Computed values

LaPdPt4 [Cmmm] / DFT-PBEsol (remark: without LO-TO splitting) / top optical phonon 251 cm-1